{"formula": "orthorhombic PtBiSe (platinum bismuth selenide)", "sg": "Pmn21, #31", "xc": "DFT (r2SCAN)", "average volume per atom [Å³/atom]": 23.9}
{"formula": "HfTiGe2O8", "sg": "Imm2", "xc": "BEEF-vdW", "average volume per atom [Å³/atom]": 10.8}
{"formula": "trigonal Cu-Co compound Cu5Co7", "sg": "P3m1, #156", "xc": "DFT (r2SCAN)", "average volume per atom [Å³/atom]": 11.1}
{"formula": "trigonal PtSSe", "sg": "P3m1, #156", "xc": "rev-vdW-DF2", "average volume per atom [Å³/atom]": 19.3}